formula, space group, case, theory, remark, result
α-quartz SiO₂(0001) with a geminal silanol surface concentration of 9.7 × 10¹⁴ cm⁻², -, "O atom (bonded to Mo) of intact adsorbed MoOCl4, at a coverage of 0.70/nm²", PBEsol ΔSCF on r²SCAN+rVV10 geometries, "not checked against measurements; less sure, as electrons probably drifted into a level that the hole pulls down", O 1s binding energy minus that of O bonded to Mo in gaseous MoOCl₄ -1.06 eV
step in which adsorbed Ru(CH₂CHCH₂) and adsorbed O react to give adsorbed Ru(CH₂CCH₂) and adsorbed OH on Ru(0001), -, -, optB88-vdW//rev-vdW-DF2, the same calculation in rev-vdW-DF2 missed its lab check, activation energy relative to the separately adsorbed reactants 1.94 eV
a regular Si-Si bond with added Cl near the interface of SiO2 on Si(001) (model 2), -, 1.9 Å into the Si from interface 1, hybrid DFT (HSE06), one site in one model; the defect moves or rebonds away from this site, "total spin moment in charge state +1 0.00 Bohr magnetons; shortest bond length of the Cl atom, to Si, charge state +1 2.247 Å; IAO atomic charge of Cl for the defect in charge state +1 -0.14 e"
Mo(CO)₄ adsorbed on the Mo (321) facet, -, -, rev-vdW-DF2, -, net Bader charge of the adsorbate -3.05 e; change in work function due to adsorption of one adsorbate per 1.11 nm² 0.54 eV; highest adsorbate normal-mode frequency (harmonic approximation) 1988 1/cm
Au1 Ca3, No. 62, "DFT-r2SCAN optimised structure, c0 < a0 < b0", r²SCAN + SOC, -, average Fermi velocity 3.17 ×10⁵ m/s
"ZrO₂ doped with 6.25% Mo (cation-site basis) in the polar orthorhombic Pca2_1 phase, with 3.12% cation vacancies (cation-site basis) as charge compensation", -, "zero pressure, one Zr₂₉Mo₂O₆₄ SQS", r²SCAN+rVV10, not checked against measurements, VRH bulk modulus 164 GPa; modulus of rigidity (Hill average) 93 GPa
"surface reaction CH₂NH₂_ads → CHNH₂_ads + H_ads on NiSi(111), Ni/Si termination", -, -, rev-vdW-DF2, this method missed its lab check, Ea from the adsorbed reactant 1.32 eV
non-crystalline InGaZnO₄, -, "In atom (bonded to 6 O; 3.38 Å from the defect) at an O vacancy holding one H (charge +1; as H on metal; the missing O was bonded to 1 In, 1 Ga and 1 Zn; nearest metals In at 1.9 Å, Ga at 2.3 Å, Zn at 2.4 Å, In at 2.8 Å and In at 3.4 Å)", LAK on r²SCAN geometries, "such values missed their lab check, which had only other elements; a learned potential made the glass", quadrupole coupling constant C_Q of ¹¹⁵In -206 MHz